Calculated properties

## kesterite Cu2BeSnS4
r²SCAN results
bulk modulus B0: 82 GPa

## CaBe2Ge2-type SrPd2Sb2
r²SCAN results
cell volume per atom: 23.5 Å³ per atom

## actinium manganese oxide (AcMnO3) in Pm-3m
r²SCAN results
bulk modulus B0: 187 GPa

## barium yttrium gallium telluride (Ba2YGaTe5) in Cmc21
AMSET without the carriers' screening of phonons (r2SCAN's bands fitted to HSE06's, with spin-orbit coupling) results
relative contribution of polar optical phonons to electron scattering in the pure crystal at 300 K: 97 %
best-to-worst-axis S²σ ratio at 300 K from AMSET, at the electron concentration that maximizes the best-axis S²σ: 1000
maximum n-type power factor along the best axis at 300 K (AMSET): 6.7 μW/(cm K²)
electrical conductivity σ calculated with AMSET for 10¹⁹ cm⁻³ electron doping at 300 K: 84 S/cm
μe (n = 10¹⁹ cm⁻³, 300 K, AMSET): 53 cm²/(V s)

## rubidium silver rhodium bromide (Rb2AgRhBr6) in P-3m1
r2SCAN+rVV10 results
theoretical density: 4.67 g cm⁻³
formation energy ΔEcp relative to the most competing phases: 19 meV per atom
cohesive energy: 3.07 eV per atom

## intermetallic TbCuSn2 in P4/nmm
Meep, on r2SCAN results
contrast for dense lines and spaces on the mask: 92.6 %
mask's best-focus shift between two pitches: 11.0 nm

## yttrium indium nitride (Y6In2N) in Fm-3m, (100) surface plane
r²SCAN results
γ_surf: 1.02 J m⁻²

## intermetallic Pr7Pt3 in P63mc
r²SCAN results
cell volume per atom: 29.8 Å³ per atom

## MgSiAsP in I212121
r²SCAN results
theoretical density: 2.98 g cm⁻³
formation energy ΔEcp relative to the most competing phases: 4 meV per atom
cohesive energy: 3.63 eV per atom

## hafnium indium nitride (Hf6In2N) in P-3m1
r²SCAN results
theoretical density: 12.43 g cm⁻³
formation energy ΔEcp relative to the most competing phases: 37 meV per atom
cohesive energy: 5.89 eV per atom
N(EF): 0.62 per eV per atom

## ordered Sr0.5Ca0.5TiGeO5 in P21
r²SCAN results
cell volume per atom: 12.4 Å³ per atom

## ilmenite CdSnO3 in R-3
r²SCAN results
lattice thermal conductivity along the a axis at 300 K from the Boltzmann transport equation with r2SCAN: 9.16 W m⁻¹ K⁻¹
r2SCAN lattice thermal conductivity κL in the b direction at 300 K from the phonon Boltzmann equation: 9.16 W m⁻¹ K⁻¹
lattice thermal conductivity κL in the c direction at 300 K from the phonon BTE with the r2SCAN functional: 6.22 W m⁻¹ K⁻¹
Λ50 at 300 K (phonon BTE, r2SCAN): 76.3 nm
r2SCAN-BTE orientationally averaged lattice thermal conductivity at 300 K in the isotopically pure limit: 8.30 W m⁻¹ K⁻¹
4-phonon to total scattering rate ratio τ_4ph⁻¹/τ_tot⁻¹ for heat-carrying modes at 300 K (r2SCAN): 9.9 %

## calcium ferrite-type CaAl2O4 in Pnma
r²SCAN results
lattice thermal conductivity along the a axis at 300 K from the Boltzmann transport equation with r2SCAN: 10.60 W m⁻¹ K⁻¹
r2SCAN lattice thermal conductivity κL in the b direction at 300 K from the phonon Boltzmann equation: 22.21 W m⁻¹ K⁻¹
lattice thermal conductivity κL in the c direction at 300 K from the phonon BTE with the r2SCAN functional: 9.70 W m⁻¹ K⁻¹
Λ50 at 300 K (phonon BTE, r2SCAN): 20.1 nm
r2SCAN-BTE orientationally averaged lattice thermal conductivity at 300 K in the isotopically pure limit: 14.34 W m⁻¹ K⁻¹
τ_4ph⁻¹/τ_tot⁻¹ for heat-carrying modes (r2SCAN-BTE, T = 300 K): 3.4 %

## AgCuHgGeS4 in I-4
r2SCAN+rVV10 results
net magnetic moment μ: 0.00 Bohr magnetons per atom

## Sc3MgIn4 in I4/mmm
r²SCAN results
G: 43 GPa
Young's modulus: 107 GPa

## magnesium gallium germanide (Mg6GaGe2) in Immm
r2SCAN+rVV10 results
Drude plasma frequency for E ∥ a: 3.59 eV
b-axis plasma frequency: 3.14 eV
plasma energy along the c direction: 3.20 eV
max. eigenvalue of the ωp tensor: 3.59 eV

## AlGeSe3 in P-31m
r2SCAN+rVV10 results
G: 19 GPa
Young's modulus: 49 GPa

## intermetallic Hf4MoIr3(104) slab in I4/mmm
r²SCAN results
work function: 3.77 eV

## dysprosium ruthenium silicide (DyRu2Si2) in I4/mmm, (001) surface plane
r²SCAN results
work function: 2.49 eV

## intermetallic Sr5In2Bi6 in Pbam
r²SCAN results
cell volume per atom: 36.2 Å³ per atom

## MgNi4O6 in Cmcm
r²SCAN results
formation energy per atom: -1.41 eV per atom

## Th2CI3 in C2/m, (40-1) surface
r²SCAN results
γ_surf: 0.06 J m⁻²

## barium niobium oxide (BaNb4O6) in P4/mmm
r2SCAN with the coupling to phonons results
electronic heat capacity coefficient calculated with r2SCAN, after any correction for spin-orbit interaction: 6.65 mJ/(mol K²)

## La4Ni3O8 in I4/mmm
r2SCAN+U results
mean free path at which the normalized cumulative κph reaches 0.5 at 300 K in r²SCAN+U BTE calculations: 14.2 nm
relative weight of four-phonon processes in the scattering of heat-conducting phonons at 300 K (r2SCAN+U Boltzmann transport): 9.0 %